Within r2SCAN+rVV10 with HSE06 band edges, the WSe2(0001)/Ta2O5(100) heterojunction is found to have an Ev(WSe2) - Ev(Ta2O5) of 3.75 eV and an Ec(WSe2) - Ec(Ta2O5) of 0.480 eV.